DFT results

| compound | space group | case | method | remark | defect formation enthalpy ΔHf [eV] |
|---|---|---|---|---|---|
| SrMg2CS | P3m1 | neutral missing S atom (VS), 30 atoms per supercell, pure elements as reference | PBE+D3(BJ) | doubtful: it includes the strain energy of another functional's geometry | 4.42 |
| Sb2Se2Te | R-3m | neutral Sb interstitial, 35-atom cell, from the pure elements | PBE+D3(BJ) | - | 2.44 |
| LuScSi2O7 | C2 | neutral missing Si atom (VSi), 33 atoms per supercell, pure elements as reference | AM05 | doubtful: it includes the strain energy of another functional's geometry | 15.95 |
| MoSi2C3 | P3m1 | neutral missing C atom (VC) (site 2 of 6), 48 atoms per supercell, pure elements as reference | revPBE | doubtful: it includes the strain energy of another functional's geometry | 3.29 |
| ordered GeS0.5Se0.5 | - | neutral missing Ge atom (VGe) (5-fold site) in a sheet, 36 atoms per supercell, pure elements as reference | DFT-LDA | - | 1.07 |
| CuPt-ordered GaP0.5As0.5 | - | neutral native As interstitial (As_i), 28 atoms per supercell, pure elements as reference | DFT (PBE) | - | 3.37 |
| ordered In0.25Ga0.25Al0.5N | Cm | neutral missing Ga atom (VGa) (site 2 of 2), 32 atoms per supercell, pure elements as reference | DFT (PBEsol) | - | 7.50 |
| ordered Ge0.25Si0.75 | P3m1 | neutral missing Ge atom (VGe), Ge-rich case, periodic cell with 36 atoms | DFT (PBE) | - | 3.04 |
| MgZn4O5 | Cm | neutral Zn vacancy (site 3 of 4), 30-atom cell, from the pure elements | DFT-LDA | doubtful: it includes the strain energy of another functional's geometry | 6.34 |
| Ge5Si | P63mc | neutral Ge-on-Si antisite, 48-atom cell, Ge-rich | DFT (PBEsol) | doubtful: it includes the strain energy of another functional's geometry | 0.15 |
| SnSi4C5 | P3m1 | neutral Cu interstitial, 30-atom cell, from the pure elements | DFT-LDA | doubtful: it includes the strain energy of another functional's geometry | 4.20 |
| CoNiCu | P3m1 | neutral Ni on the Co site (NiCo), 27 atoms per supercell, pure elements as reference | DFT (PBE) | - | -0.12 |